Computed values

Experimentally, Ca2SiO4 (Pnma) has a density of 2.969 g/cm³ (olivine, from X-ray cell). HSE gives gamma-Ca2SiO4 in Pnma a theoretical smallest direct gap of 6.06 eV, a D_calc of 2.97 g/cc and an energy above the convex hull of competing phases of -35 meV per atom.

r2SCAN+rVV10 gives HgZnTeSe in R3m a G-modulus of 18 GPa and a Young's modulus of 49 GPa.

r²SCAN gives a (112) slab of Sn2GeSi in I-42d, no. 122 (remark: may be polar) a surface energy per unit area of 0.97 J m-2.

r2SCAN+rVV10 predicts that Tl3GaF6 in Fm-3m, no. 225 has a cell volume per atom of 17.7 Å3/atom.

DD-r2SCANH predicts that Na2CN2 in C2/m, no. 12 has a smallest vertical gap relative to the band gap E_g, both from DD-r2SCANH of 0.22 eV.

r²SCAN predicts that Al2(CN2)3 in R-3c has a D_calc of 2.47 g/cc, an energy above the convex hull of competing phases of 70 meV per atom and a cohesive energy (E_coh) of 5.87 eV/atom.

r2SCAN+rVV10 predicts that the (210) surface of Sc5Te4 in I4/m has a surface energy per unit area of 0.61 J m-2.

HSE06 with spin-orbit coupling where it matters, over all directions gives Ba2In2O5 in Ima2, no. 46 an electron band mass of 0.29 m_0.